Simulation summary

tetragonal Ti$_{2}$Sc$_{2}$Ge$_{2}$C in I4/mmm, #139 / DFT (r2SCAN) / number of 3d electrons per scandium atom in filled states: 1.8 / centre of gravity of the occupied Sc 3d states with respect to the Fermi energy: -2.23 eV / number of 3d electrons per titanium atom in filled states: 2.8 / centre of gravity of the occupied Ti 3d states with respect to the Fermi energy: -2.62 eV / number of 4s electrons per germanium atom in filled states: 1.4 / centre of gravity of the occupied Ge 4s states with respect to the Fermi energy: -8.95 eV
rhombohedral Ga$_{2}$Mg$_{2}$Sr$_{2}$Ba in R$\bar{3}$m, #166 / DFT (r2SCAN) / number of 5p electrons per barium atom in filled states: 6.0 / centre of gravity of the occupied Ba 5p states with respect to the Fermi energy: -14.04 eV / number of 4s electrons per gallium atom in filled states: 1.6 / centre of gravity of the occupied Ga 4s states with respect to the Fermi energy: -5.68 eV / number of 4p electrons per gallium atom in filled states: 3.8 / centre of gravity of the occupied Ga 4p states with respect to the Fermi energy: -1.04 eV
monoclinic Fe$_{2}$Na$_{3}$O$_{6}$ in C2, #5 / r2SCAN+U / number of 3d electrons per iron atom in filled states: 5.6 / mean energy of the filled iron 3d states measured from the valence band edge: -5.64 eV / number of 2p electrons per oxygen atom in filled states: 5.0 / mean energy of the filled oxygen 2p states measured from the valence band edge: -2.62 eV
MgVAsO6 in P-31c / DFT (r2SCAN) / number of 3d electrons per vanadium atom in filled states: 2.8 / mean energy of the filled vanadium 3d states measured from the valence band edge: -3.47 eV / number of 4s electrons per arsenic atom in filled states: 0.6 / mean energy of the filled arsenic 4s states measured from the valence band edge: -8.96 eV / number of 4p electrons per arsenic atom in filled states: 1.1 / mean energy of the filled arsenic 4p states measured from the valence band edge: -5.42 eV
hexagonal Ru$_{3}$Mn$_{3}$MgAs$_{4}$ in P$\bar{6}$m2, #187 / DFT (r2SCAN) / number of 3d electrons per manganese atom in filled states: 5.6 / centre of gravity of the occupied Mn 3d states with respect to the Fermi energy: -3.01 eV / number of 4d electrons per ruthenium atom in filled states: 7.5 / centre of gravity of the occupied Ru 4d states with respect to the Fermi energy: -2.71 eV / number of 4s electrons per arsenic atom in filled states: 1.6 / centre of gravity of the occupied As 4s states with respect to the Fermi energy: -12.41 eV
orthorhombic Sn$_{2}$RhNi in Pnnm, #58 / DFT (r2SCAN) / number of 3d electrons per nickel atom in filled states: 8.9 / centre of gravity of the occupied Ni 3d states with respect to the Fermi energy: -1.77 eV / number of 4d electrons per rhodium atom in filled states: 8.5 / centre of gravity of the occupied Rh 4d states with respect to the Fermi energy: -2.62 eV / number of 5s electrons per tin atom in filled states: 1.5 / centre of gravity of the occupied Sn 5s states with respect to the Fermi energy: -7.48 eV
NaLiLa2Ti4O12 in P1 / DFT (r2SCAN) / number of 5d electrons per lanthanum atom in filled states: 1.1 / mean energy of the filled lanthanum 5d states measured from the valence band edge: -2.90 eV / number of 4f electrons per lanthanum atom in filled states: 0.2 / mean energy of the filled lanthanum 4f states measured from the valence band edge: -1.77 eV / number of 3d electrons per titanium atom in filled states: 2.0 / mean energy of the filled titanium 3d states measured from the valence band edge: -3.19 eV
C16H8Fe3N2O9S2 in P-1 / r2SCAN+rVV10 / number of 2p electrons per nitrogen atom in filled states: 3.2 / mean energy of the filled nitrogen 2p states measured from the valence band edge: -6.19 eV / number of 1s electrons per hydrogen atom in filled states: 0.6 / mean energy of the filled hydrogen 1s states measured from the valence band edge: -6.14 eV / number of 3d electrons per iron atom in filled states: 6.8 / mean energy of the filled iron 3d states measured from the valence band edge: -2.26 eV
trigonal Cr$_{2}$Ca$_{3}$H$_{12}$ in P$\bar{3}$m1, #164 / DFT (r2SCAN) / number of 3d electrons per chromium atom in filled states: 4.9 / mean energy of the filled chromium 3d states measured from the valence band edge: -1.03 eV / number of 1s electrons per hydrogen atom in filled states: 1.4 / mean energy of the filled hydrogen 1s states measured from the valence band edge: -2.20 eV
trigonal CrTlTe$_{2}$ in P$\bar{3}$m1, #164 / r2SCAN+rVV10 / number of 6s electrons per thallium atom in filled states: 1.9 / centre of gravity of the occupied Tl 6s states with respect to the Fermi energy: -5.62 eV / number of 6p electrons per thallium atom in filled states: 1.1 / number of 3d electrons per chromium atom in filled states: 4.8 / centre of gravity of the occupied Cr 3d states with respect to the Fermi energy: -2.48 eV / number of 5s electrons per tellurium atom in filled states: 1.8
tetragonal Zr$_{2}$Gd$_{2}$O$_{5}$Se$_{2}$ in I4/mmm, #139 / DFT (r2SCAN) / number of 5d electrons per gadolinium atom in filled states: 1.5 / mean energy of the filled gadolinium 5d states measured from the valence band edge: -3.25 eV / number of 4f electrons per gadolinium atom in filled states: 7.1 / mean energy of the filled gadolinium 4f states measured from the valence band edge: -4.59 eV / number of 4d electrons per zirconium atom in filled states: 1.8 / mean energy of the filled zirconium 4d states measured from the valence band edge: -5.10 eV
Ruddlesden-Popper Mn$_{2}$K$_{3}$F$_{7}$ / r2SCAN+U / number of 3p electrons per potassium atom in filled states: 6.0 / mean energy of the filled potassium 3p states measured from the valence band edge: -12.67 eV / number of 3d electrons per manganese atom in filled states: 5.2 / mean energy of the filled manganese 3d states measured from the valence band edge: -1.67 eV / number of 2p electrons per fluorine atom in filled states: 5.8 / mean energy of the filled fluorine 2p states measured from the valence band edge: -4.12 eV
trigonal CaGeWO$_{6}$ in P$\bar{3}$1c, #163 / DFT (r2SCAN) / number of 2p electrons per oxygen atom in filled states: 5.0 / mean energy of the filled oxygen 2p states measured from the valence band edge: -2.00 eV
CaHfBi2 in R3m / r2SCAN+rVV10 / number of 5d electrons per hafnium atom in filled states: 2.8 / number of 6s electrons per bismuth atom in filled states: 1.7 / centre of gravity of the occupied Bi 6s states with respect to the Fermi energy: -11.12 eV / number of 6p electrons per bismuth atom in filled states: 4.1 / centre of gravity of the occupied Bi 6p states with respect to the Fermi energy: -2.64 eV
monoclinic SnCoBiO$_{5}$ in C2/c, #15 / r2SCAN+U / number of 5s electrons per tin atom in filled states: 0.6 / mean energy of the filled tin 5s states measured from the valence band edge: -6.81 eV / number of 5p electrons per tin atom in filled states: 0.9 / mean energy of the filled tin 5p states measured from the valence band edge: -4.34 eV / number of 2p electrons per oxygen atom in filled states: 5.1 / mean energy of the filled oxygen 2p states measured from the valence band edge: -2.72 eV
Y5AgAu2 in I4/mcm / DFT (r2SCAN) / number of 4d electrons per yttrium atom in filled states: 2.1 / centre of gravity of the occupied Y 4d states with respect to the Fermi energy: -1.68 eV / number of 4d electrons per silver atom in filled states: 9.7 / centre of gravity of the occupied Ag 4d states with respect to the Fermi energy: -4.90 eV / number of 5d electrons per gold atom in filled states: 9.5 / centre of gravity of the occupied Au 5d states with respect to the Fermi energy: -5.27 eV
triclinic C$_{14}$H$_{8}$CuN$_{6}$O$_{2}$ in P$\bar{1}$, #2 / r2SCAN+rVV10 / number of 2p electrons per nitrogen atom in filled states: 3.2 / mean energy of the filled nitrogen 2p states measured from the valence band edge: -5.32 eV / number of 1s electrons per hydrogen atom in filled states: 0.6 / mean energy of the filled hydrogen 1s states measured from the valence band edge: -6.63 eV
rhombohedral Ge$_{3}$Ir$_{2}$Te$_{3}$ in R$\bar{3}$, #148 / DFT (r2SCAN) / number of 5s electrons per tellurium atom in filled states: 1.8 / mean energy of the filled tellurium 5s states measured from the valence band edge: -11.88 eV / number of 5p electrons per tellurium atom in filled states: 4.1 / mean energy of the filled tellurium 5p states measured from the valence band edge: -3.58 eV
orthorhombic Ir$_{5}$RuW$_{2}$ in Amm2, #38 / DFT (r2SCAN) / number of 5d electrons per tungsten atom in filled states: 4.8 / centre of gravity of the occupied W 5d states with respect to the Fermi energy: -3.89 eV / number of 4d electrons per ruthenium atom in filled states: 7.2 / centre of gravity of the occupied Ru 4d states with respect to the Fermi energy: -3.30 eV / number of 5d electrons per iridium atom in filled states: 7.8 / centre of gravity of the occupied Ir 5d states with respect to the Fermi energy: -4.13 eV
monoclinic AgRb$_{3}$F$_{6}$ in P2$_{1}$/c, #14 / DFT (r2SCAN) / number of 4p electrons per rubidium atom in filled states: 6.0 / mean energy of the filled rubidium 4p states measured from the valence band edge: -8.06 eV / number of 4d electrons per silver atom in filled states: 8.9 / mean energy of the filled silver 4d states measured from the valence band edge: -3.42 eV / number of 2p electrons per fluorine atom in filled states: 5.7 / mean energy of the filled fluorine 2p states measured from the valence band edge: -2.06 eV
rhombohedral Sn$_{4}$Rh$_{2}$Mg in R$\bar{3}$m, #166 / DFT (r2SCAN) / number of 4d electrons per rhodium atom in filled states: 8.6 / centre of gravity of the occupied Rh 4d states with respect to the Fermi energy: -2.62 eV / number of 5s electrons per tin atom in filled states: 1.4 / centre of gravity of the occupied Sn 5s states with respect to the Fermi energy: -7.55 eV / number of 5p electrons per tin atom in filled states: 2.7 / centre of gravity of the occupied Sn 5p states with respect to the Fermi energy: -3.14 eV
orthorhombic NiBa in Cmcm, #63 / DFT (r2SCAN) / number of 5p electrons per barium atom in filled states: 6.0 / centre of gravity of the occupied Ba 5p states with respect to the Fermi energy: -14.10 eV / number of 3d electrons per nickel atom in filled states: 9.1 / centre of gravity of the occupied Ni 3d states with respect to the Fermi energy: -1.65 eV
monoclinic OsCuTlCl$_{6}$ in C2, #5 / r2SCAN+rVV10 / number of 6s electrons per thallium atom in filled states: 2.0 / mean energy of the filled thallium 6s states measured from the valence band edge: -4.34 eV / number of 6p electrons per thallium atom in filled states: 0.7 / number of 3d electrons per copper atom in filled states: 9.6 / mean energy of the filled copper 3d states measured from the valence band edge: -1.95 eV / number of 5d electrons per osmium atom in filled states: 6.3
orthorhombic SnIn$_{2}$Ir$_{3}$Y$_{3}$ in Amm2, #38 / DFT (r2SCAN) / number of 4d electrons per yttrium atom in filled states: 2.0 / centre of gravity of the occupied Y 4d states with respect to the Fermi energy: -2.62 eV / number of 5d electrons per iridium atom in filled states: 8.2 / centre of gravity of the occupied Ir 5d states with respect to the Fermi energy: -2.40 eV / number of 5s electrons per indium atom in filled states: 1.1 / centre of gravity of the occupied In 5s states with respect to the Fermi energy: -6.08 eV
Pu2I3F in C2/m / r2SCAN+rVV10 / number of 2p electrons per fluorine atom in filled states: 5.4 / mean energy of the filled fluorine 2p states measured from the valence band edge: -7.88 eV
orthorhombic Sn$_{2}$Ca$_{2}$Se$_{5}$ in Cmc2$_{1}$, #36 / r2SCAN+rVV10 / number of 5s electrons per tin atom in filled states: 1.6 / mean energy of the filled tin 5s states measured from the valence band edge: -6.78 eV / number of 5p electrons per tin atom in filled states: 1.9 / number of 4p electrons per selenium atom in filled states: 4.8 / mean energy of the filled selenium 4p states measured from the valence band edge: -2.78 eV
monoclinic K$_{3}$BSe$_{3}$ in C2/c, #15 / r2SCAN+rVV10 / number of 3p electrons per potassium atom in filled states: 6.0 / mean energy of the filled potassium 3p states measured from the valence band edge: -13.49 eV / number of 2p electrons per boron atom in filled states: 2.3 / number of 4p electrons per selenium atom in filled states: 4.8 / mean energy of the filled selenium 4p states measured from the valence band edge: -1.63 eV
monoclinic WNiDyNaO$_{6}$ in P2$_{1}$, #4 / r2SCAN+U / number of 2p electrons per oxygen atom in filled states: 5.0 / mean energy of the filled oxygen 2p states measured from the valence band edge: -2.55 eV
Na2PdTeO6 in P-31c / DFT (r2SCAN) / number of 2p electrons per oxygen atom in filled states: 5.0 / mean energy of the filled oxygen 2p states measured from the valence band edge: -2.65 eV
triclinic C$_{23}$H$_{22}$BrN$_{3}$O$_{3}$ in P1, #1 / r2SCAN+rVV10 / number of 2p electrons per nitrogen atom in filled states: 3.4 / mean energy of the filled nitrogen 2p states measured from the valence band edge: -4.52 eV / number of 4p electrons per bromine atom in filled states: 5.0 / mean energy of the filled bromine 4p states measured from the valence band edge: -2.45 eV
tetragonal InCu$_{2}$BSe$_{4}$ in I$\bar{4}$, #82 / DFT (r2SCAN) / number of 3d electrons per copper atom in filled states: 9.8 / mean energy of the filled copper 3d states measured from the valence band edge: -1.80 eV / number of 5s electrons per indium atom in filled states: 1.1 / mean energy of the filled indium 5s states measured from the valence band edge: -6.70 eV / number of 5p electrons per indium atom in filled states: 1.6 / number of 2p electrons per boron atom in filled states: 2.3
rhombohedral GaIr$_{2}$RhSc$_{4}$ in R$\bar{3}$m, #166 / DFT (r2SCAN) / number of 3d electrons per scandium atom in filled states: 1.8 / centre of gravity of the occupied Sc 3d states with respect to the Fermi energy: -2.69 eV / number of 4d electrons per rhodium atom in filled states: 8.4 / centre of gravity of the occupied Rh 4d states with respect to the Fermi energy: -2.89 eV / number of 5d electrons per iridium atom in filled states: 8.1 / centre of gravity of the occupied Ir 5d states with respect to the Fermi energy: -3.04 eV